Calculated properties

DFT (r2SCAN) run on Ba2CaSn6 in P-3m1 finished: Ba 5d projected DOS at the Fermi level (states/eV per Ba atom) = 0.40, Ca 3d projected DOS at the Fermi level (states/eV per Ca atom) = 0.28, Sn 5s projected DOS at the Fermi level (states/eV per Sn atom) = 0.055, Sn 5p projected DOS at the Fermi level (states/eV per Sn atom) = 0.48
DFT (r2SCAN) run on intermetallic VMo2Al in Ama2, orthorhombic finished: V 3d projected DOS at the Fermi level (states/eV per V atom) = 1.16, Mo 4d projected DOS at the Fermi level (states/eV per Mo atom) = 0.41, Al 3p projected DOS at the Fermi level (states/eV per Al atom) = 0.18
DFT (r2SCAN) run on intermetallic CaPtIn in P-62m, hexagonal finished: Ca 3d projected DOS at the Fermi level (states/eV per Ca atom) = 0.33, Pt 5d projected DOS at the Fermi level (states/eV per Pt atom) = 0.21, In 5s projected DOS at the Fermi level (states/eV per In atom) = 0.069, In 5p projected DOS at the Fermi level (states/eV per In atom) = 0.63
DFT (r2SCAN) run on manganese gallium tin carbide Mn4GaSnC2 in P-6m2, hexagonal finished: Mn 3d projected DOS at the Fermi level (states/eV per Mn atom) = 0.69, Ga 4s projected DOS at the Fermi level (states/eV per Ga atom) = 0.022, Ga 4p projected DOS at the Fermi level (states/eV per Ga atom) = 0.18, Sn 5s projected DOS at the Fermi level (states/eV per Sn atom) = 0.10, Sn 5p projected DOS at the Fermi level (states/eV per Sn atom) = 0.21, C 2p projected DOS at the Fermi level (states/eV per C atom) = 0.072
DFT (r2SCAN) run on intermetallic Ta8Ir in I4/mmm, tetragonal finished: Ta 5d projected DOS at the Fermi level (states/eV per Ta atom) = 0.77, Ir 5d projected DOS at the Fermi level (states/eV per Ir atom) = 0.40
DFT (r2SCAN) run on lithium iridium boride LiIrB in Fddd, orthorhombic finished: Ir 5d projected DOS at the Fermi level (states/eV per Ir atom) = 0.12, B 2p projected DOS at the Fermi level (states/eV per B atom) = 0.086
r2SCAN+U run on CaCr3(BO3)4 in R32, rhombohedral finished: Ca 3d projected DOS at the Fermi level (states/eV per Ca atom) = 0.022, Cr 3d projected DOS at the Fermi level (states/eV per Cr atom) = 0.87, B 2p projected DOS at the Fermi level (states/eV per B atom) = 0.012, O 2p projected DOS at the Fermi level (states/eV per O atom) = 0.19
DFT (r2SCAN) run on intermetallic Sr6RhPt in P-31c, trigonal finished: Sr 4d projected DOS at the Fermi level (states/eV per Sr atom) = 0.54, Rh 4d projected DOS at the Fermi level (states/eV per Rh atom) = 0.14, Pt 5d projected DOS at the Fermi level (states/eV per Pt atom) = 0.054
DFT (r2SCAN) run on CuAm3GeS7 in P63 finished: Cu 3d projected DOS at the Fermi level (states/eV per Cu atom) = 0.059, Am 6d projected DOS at the Fermi level (states/eV per Am atom) = 0.052, Am 5f projected DOS at the Fermi level (states/eV per Am atom) = 1.25, Ge 4s projected DOS at the Fermi level (states/eV per Ge atom) = 0.002, Ge 4p projected DOS at the Fermi level (states/eV per Ge atom) = 0.008, S 3p projected DOS at the Fermi level (states/eV per S atom) = 0.14
r2SCAN+rVV10 run on barium copper phosphide BaCuP in Cmcm, orthorhombic finished: Ba 5d projected DOS at the Fermi level (states/eV per Ba atom) = 0.004, Cu 3d projected DOS at the Fermi level (states/eV per Cu atom) = 0.003, P 3p projected DOS at the Fermi level (states/eV per P atom) = 0.014
DFT (r2SCAN) run on intermetallic BaPd4In4 in I4/m, tetragonal finished: Ba 5d projected DOS at the Fermi level (states/eV per Ba atom) = 0.31, Pd 4d projected DOS at the Fermi level (states/eV per Pd atom) = 0.17, In 5s projected DOS at the Fermi level (states/eV per In atom) = 0.093, In 5p projected DOS at the Fermi level (states/eV per In atom) = 0.48
DFT (r2SCAN) run on Hf2Ga in P63/mmc finished: Hf 5d projected DOS at the Fermi level (states/eV per Hf atom) = 1.12, Ga 4s projected DOS at the Fermi level (states/eV per Ga atom) = 0.028, Ga 4p projected DOS at the Fermi level (states/eV per Ga atom) = 0.21
DFT (r2SCAN) run on lanthanum palladium germanide La2PdGe3 in Pmm2, orthorhombic finished: La 5d projected DOS at the Fermi level (states/eV per La atom) = 0.48, La 4f projected DOS at the Fermi level (states/eV per La atom) = 0.059, Pd 4d projected DOS at the Fermi level (states/eV per Pd atom) = 0.13, Ge 4s projected DOS at the Fermi level (states/eV per Ge atom) = 0.031, Ge 4p projected DOS at the Fermi level (states/eV per Ge atom) = 0.17
DFT (r2SCAN) run on Y2WMoC3 in Cm finished: Y 4d projected DOS at the Fermi level (states/eV per Y atom) = 0.41, W 5d projected DOS at the Fermi level (states/eV per W atom) = 0.53, Mo 4d projected DOS at the Fermi level (states/eV per Mo atom) = 0.79, C 2p projected DOS at the Fermi level (states/eV per C atom) = 0.12
DFT (r2SCAN) run on magnesium niobium cobalt boride Mg2NbCo5B2 in P4/mbm, tetragonal finished: Nb 4d projected DOS at the Fermi level (states/eV per Nb atom) = 0.20, Co 3d projected DOS at the Fermi level (states/eV per Co atom) = 0.39, B 2p projected DOS at the Fermi level (states/eV per B atom) = 0.18
DFT (r2SCAN) run on intermetallic Hf3NiRh2Al3 in P-62m, hexagonal finished: Hf 5d projected DOS at the Fermi level (states/eV per Hf atom) = 0.60, Ni 3d projected DOS at the Fermi level (states/eV per Ni atom) = 0.42, Rh 4d projected DOS at the Fermi level (states/eV per Rh atom) = 0.52, Al 3p projected DOS at the Fermi level (states/eV per Al atom) = 0.44